Calculated properties

## B3 beryllium sulfide, bismuth-on-beryllium substitution, 1 in 16
HSE results
calculated largest eigenvalue gap in the neighborhood of the Fermi level: 2.383 eV
calculated E_gap (HOMO-LUMO): 0.000 eV
experiment: undoped BeS (F-43m): band gap = 5.5 eV

## ordered Cd₀.₈Hg₀.₂Se(100) surface (space group I4̄m2), 6.5 Å film
r²SCAN results
electron affinity (EA): 4.20 eV

## TaMoN (space group Cm), (010) surface, 4.4 Å film
optB88-vdW results
vacuum work function: 3.91 eV

## CaRh₂GaGe (calcium rhodium gallium germanide) (space group P4/nmm)
r²SCAN results
lattice parameter along the a axis: 4.169 Å
lattice parameter c: 10.25 Å
volumetric mass density: 7.235 g/cm³
average nearest-neighbor distance: 2.605 Å
shortest interatomic distance: 2.442 Å

## Hf₅MnSb₂ (hafnium manganese antimonide) (space group I4/mcm), (101) face, 12.2 Å film
GGA-PBEsol results
vacuum work function: 3.76 eV

## In₂Ga₄Te₃S₃, ultrathin sheet
TASK results
remark: doubtful
electron affinity (EA): 3.53 eV

## C54-titanium disilicide
GGA-PBEsol results
D(E) averaged from about 0.4 eV below to about 0.4 eV above E_F: 0.359 states/eV per atom

## ferruccite (sodium fluoroborate) (space group Cmcm)
GLLB-SC results
calculated bandgap: 14.64 eV